DFT results

| crystal | system | method | remark | energy required to remove 4 H as free atoms, with the charge staying at 0 [eV] | energy released on binding 4 free H atoms, E_F = E_VBM of Si [eV] | binding energy relative to 4 free H atoms (positive if bound), Fermi level at mid-gap of Si [eV] |
|---|---|---|---|---|---|---|
| Si vacancy with added 4 H near the interface of HfO2/SiO2 on Si(001) | 3.0 Å below the upper SiO₂/Si(001) interface (interface 1), in the Si | HSE06 | one site in one model; a nearby site is lower; a lower state of another sort isn't counted; not checked against measurements | 12.38 | 12.28 | 12.38 |